Computed values

## delta-Pd2Al3
r²SCAN results
DOS within ~0.4 eV of E_F: 0.218 states/eV per atom

## rutile WO2 in No. 136
r²SCAN results
a-axis length: 4.980 Å
c: 2.684 Å
ρ_calc: 10.77 g/cm3
average nearest-neighbor distance: 1.969 Å
mean interatomic distance between tungsten and its 6 nearest neighbouring atoms: 2.025 Å
measured: WO2 (δ, P21/c): density = 10.82 g/cm³ (theoretical (X-ray) density)